Compound & Symmetry & Method & Result \\
\hline
K₃NaV₂Cl₉ & C2/m & r2SCAN+U+rVV10 & mean Bader charge (K) 0.90 e; mean Bader charge (Na) 0.87 e; mean Bader charge (V) 1.64 e; mean Bader charge (Cl) -0.76 e \\
Mn6FeSnN2 & P4/mmm & r²SCAN & mean Bader charge (Mn) 0.69 e; mean Bader charge (Fe) -0.26 e; mean Bader charge (Sn) -0.56 e; mean Bader charge (N) -1.65 e \\